DFT results

Co3IrNi (space group Cm) / HSE06 / formation energy: -0.14 eV per atom
K2AuCuTe2 (space group C2/m) / PBEsol / static dielectric constant: 10.0